Calculated properties

According to r2SCAN meta-GGA, orthorhombic Ho₂OsB₆ (Pbam, no. 55) has an unscreened Drude plasma frequency ħω_p of 1.71 eV, a lowest principal unscreened plasma frequency of 1.26 eV, a lowest bulk plasmon energy of 20.50 eV, a total solar absorptance of an opaque surface of 56 %, a luminous transmittance T_lum for a 10 nm thin film of 27 % and an energy width ΔE of the hyperbolic window of 0.00 eV.
According to r2SCAN meta-GGA, rhombohedral YRh₄CuSn₂ (R-3m, no. 166) has a wavelength of the dip in reflectivity of 740 nm and a reflectance at the local minimum of the reflection spectrum of 45 %.